crystal; symmetry; system; method; workfunction [eV]
Ti2NbSi; Cmcm; (021) surface; DFT-r2SCAN; 3.96
Ti5In4Ga; P4/mmm; (110) surface; DFT-r2SCAN; 4.04
K1 Ni2 S2; I4/mmm, #139; (105) facet; DFT-r2SCAN; 3.31
Ga1 Hf2; I4/mcm, #140; (001) facet; DFT-r2SCAN; 4.60
CrB-type NiB; -; (111) facet, NM calculation; DFT-r2SCAN; 5.28
pyrite-type PdAs2; -; (100) facet; r²SCAN+rVV10; 5.11
Mn4Fe2Ga3; P-3m1; (01-12) surface; DFT-r2SCAN; 4.19
Mn5Ga; Cmmm; (111) surface; DFT-r2SCAN; 3.81
Er1 Mg3 Ni8; R3m, #160; (11-20) facet, NM calculation; DFT-r2SCAN; 4.08
L21 Co2ZnGe; -; (331) facet; DFT-r2SCAN; 4.49
Ti3Ge; I-4; (100) surface; DFT-r2SCAN; 3.80
Ni6 Pr12 Tl1; Im-3, #204; (211) facet, NM calculation; DFT-r2SCAN; 2.79
Ru1 Si2 Th1; P21/m, #11; (010) facet; DFT-r2SCAN; 3.87
NbMn2 Laves phase; -; (21-30) facet; DFT-r2SCAN; 3.97
Co1 Ni1 Y1; Imma, #74; (121) facet; DFT-r2SCAN; 3.38
orthorhombic MnCoSi; Pnma; (210) surface; DFT-r2SCAN; 4.73
TiBe; Pm-3m; (111) surface; DFT-r2SCAN; 3.93
As1 Te1 Zr1; Immm, #71; (011) facet; r²SCAN+rVV10; 5.12
Co2 Cu1 Fe8; C2/m, #12; (20-1) facet; DFT-r2SCAN; 4.46
NaRhPb2; Cmcm; (170) surface; DFT-r2SCAN; 3.52
Co5Ir3; C2/c; (20-1) surface; DFT-r2SCAN; 5.10
Mn1 Pt4; Cmmm, #65; (151) facet; DFT-r2SCAN; 5.26
Ca1 Ge1 N1 Ru2; Cmcm, #63; (112) facet; DFT-r2SCAN; 4.02
LaPd2Sb2; P4/nmm; (103) surface; DFT-r2SCAN; 4.13
Mo1 Ni1 Si1; Pnma, #62; (112) facet, NM calculation; DFT-r2SCAN; 4.83
Ag1 Te5; Cmcm, #63; (021) facet; DFT-r2SCAN; 4.72
N3 Y1 Zr2; P-3m1, #164; (10-12) facet; DFT-r2SCAN; 1.81
Ba1 Gd1 Ge2 Zn2; P-3m1, #164; (01-13) facet; DFT-r2SCAN; 2.72
Zn1 Zr2; I4/mmm, #139; (103) facet; DFT-r2SCAN; 4.18
TiP-type HfAs; P63/mmc; (10-10) surface; r²SCAN+rVV10; 4.15
Mn2 Pd3 Sn1; C2/m, #12; (010) facet; DFT-r2SCAN; 4.42
Al4 Fe5 Si1; P4/mmm, #123; (105) facet; DFT-r2SCAN; 4.65